- dissociation of adsorbed TiI4 into TiI3* and I* on Al-terminated Al3Ti(110) bearing 5.7 C2H5 per nm², 1.4 nm² surface supercell: r2SCAN+rVV10//rev-vdW-DF2 (remark: the same calculation in rev-vdW-DF2 missed its lab check on clean surfaces' barriers; the saddle has no imaginary mode on a rigid slab; the program warned about an electronic state; the layer rearranges into a higher form than its reference, and a lower one may exist; it binds differently on the clean surface) change in transition-state energy from the clean surface, with both energies relative to the gas 2.87 eV
- beta-Ga2O3 (space group C2/m), Sr on Ga's site, charge 0, spin 1/2, on the Ga site with 6 O at a mean 2.00 Å, about C1 symmetry, nucleus: O with 2 Ga at 1.90 to 2.09 Å and 1 Sr at 2.39 Å, with the most spin: PBEsol on HSE06 geometries (remark: a lower, rearranged state exists) ¹⁷O isotropic hyperfine coupling constant -51.9 MHz, anisotropic part b of the ¹⁷O hyperfine interaction (A∥ = a_iso + 2b) -72.4 MHz, eQV_zz/h at the ¹⁷O nucleus -6.41 MHz, spin density integrated over the atom's Voronoi cell 0.485 electrons
- Al2O3 on (001) germanium, O atom (bonded to 2 Al at 1.88 to 1.93 Å and 1 Ge at 1.89 Å; 3.4 Å from the defect's centre; 1.2 Å into the amorphous Al2O3 from the interface) at a Ge dangling bond (backed by three Ge) with N in place of the Ge (charge 0; 1.1 Å into the Ge from the interface) in a stack: HSE06 (remark: one small model of the interface) q_O (IAO, ground state) -0.85 e
- sapphire (Al2O3), Ga_Al-La_Al complex, charge state -2: r2SCAN Bader charge on a single O atom at 3.0 Å from the defect centre -1.65 e, Bader charge on a single O atom at 3.1 Å from the defect centre -1.63 e, Bader charge on a single O atom at 3.3 Å from the defect centre -1.68 e, mean Bader charge on 2 O atoms at 3.5 Å from the defect centre -1.61 e, Bader charge on a single O atom at 3.7 Å from the defect centre -1.64 e, Bader charge on a single O atom at 3.9 Å from the defect centre -1.67 e
- a-SiO2 (1.4 free OH nm⁻²), etch step (*O)2SiF2 + H2O(g) → (*O)SiF2(OH) + *OH (H2O breaking the Si-O back bond; once the site has reacted with 1 HF), 1.45 nm² slab cell, reaction at the Si with starting bonds of 1.58 and 1.58 Å to F and 1.59 and 1.61 Å to O, of which the 1.61 Å one is cleaved: r2SCAN+rVV10 (remark: one patch of a glass that a learned potential made; one site of one small amorphous model; the surface is metastable, as it has a lower form) ZPE correction to the activation energy from the adsorbed state -0.10 eV, zero-point energy difference, transition state minus isolated reactants 0.00 eV, ΔZPE for reactant adsorption 0.09 eV, zero-point energy correction to the reaction energy relative to the separated reactants 0.09 eV
- amorphous ternary oxide containing indium and gallium in a mole ratio of 1 to 2, nearest metal to an H on metal at an O vacancy holding one H (charge -1; with two electrons trapped on metals): HSE06 ΔSCF on r2SCAN geometries (remark: not checked against measurements; a learned potential made the glass; some sites may ionize in a larger cell; some sites aren't minima in HSE06; some sites include a lasting rearrangement of the glass; most sites are probably less stable than at charge +1) 1-sigma scatter of the Ga 2p core-electron binding energy shift (ΔCEBE) across 21 sites where the atom concerned is gallium 0.25 eV
- bare Ir(111), N atom (in C6H18N3Ti; bonded to 2 C and Ti, and to Ir of the surface; one of 2 alike) of the adsorbed product of the step Ti(NMe2)4 → Ti(NMe2)3* + NMe2*, coverage 0.98 per nm²: RPBE ΔSCF on r2SCAN+rVV10 geometries (remark: not checked against measurements; the product may have lower forms) N 1s BE shift vs. N bonded to 2 C and Ti in Ti(NMe2)4(g) (adsorbate-free surface WF added) 1.20 eV
- the second transition state in the aqueous cleavage of the Si-H bond of Si(SiH3)F2-H (a cluster model of silicon) by acid hydrolysis with H3O⁺, 3 further explicit waters, etchant at 1 mol/L, associative path; at this point: H transfer: ωB97M-V/SMD//B3LYP-D4 Si-H Wiberg bond order (bond to the leaving group) 0.87, net atomic charge of the silicon centre from intrinsic atomic orbitals 1.31 e, leaving H atom charge (IAO) -0.20 e
- tetragonal (P42/nmc) HfO2 with Ga on 9.38% of the cation sites and V on 9.38% of the cation sites, stress-free, one quasi-random Hf26Ga3V3O64 cell: HSE06 on r2SCAN+rVV10 geometries (remark: not checked against measurements; the tetragonal cell is distorted, and is tetragonal only on average) calculated E_g (counting any defect levels) 3.66 eV
- hydroxyl-terminated monoclinic HfO2 (-111) (terminal OH: 2.3 nm⁻², bridging OH: 2.3 nm⁻², H2O: 2.3 nm⁻²), C atom (in C6H19HfN3; bonded to 3 H and N; C-N 1.47 Å; one of 2 alike) of reacted Hf(NMe2)4 (split into C6H19HfN3 (with H from the slab, on Hf and O) and C2H7N (with H from the slab, with no bond to the surface)), adsorption density 0.76 nm⁻²: r2SCAN ΔSCF on r2SCAN+rVV10 geometries (remark: not checked against measurements; other products may be lower) core-level C 1s binding-energy shift relative to C bonded to 3 H and N in gaseous Hf(NMe2)4, a mean over 8 such atoms 0.36 eV, C 1s ΔE_i, initial-state part, relative to C bonded to 3 H and N in gaseous Hf(NMe2)4, averaged over 8 such atoms 1.16 eV, relaxation part of the C 1s core-level binding-energy shift relative to C with 3 H and N neighbors in isolated gas-phase tetrakis(dimethylamino)hafnium, averaged over 8 such atoms -0.80 eV
- initially clean anatase TiO2(001) after substitution of 7.0 O atoms per nm², each by 2 Br, surface unit cell of 1.28 nm²: r2SCAN+rVV10 (remark: a rebuilt layer, which a real surface needn't reach; from a provisional projection; the starting surface has a lower form) mean Br-Ti ICOHP for added Br bonded to 1 Ti -4.36 eV, mean BO(Br–Ti) by ICOBI, added Br bonded to 1 Ti 1.07
- GaAs, As_i defect, total magnetic moment 0 μB for q = +1 and 1 μB for q = 0, metastable configuration at q = 0: HSE06 (remark: one vibration describes it poorly; such barriers missed their lab check, and real ones can be far lower) classical electron capture barrier at charge +1 from the configuration coordinate diagram 0.18 eV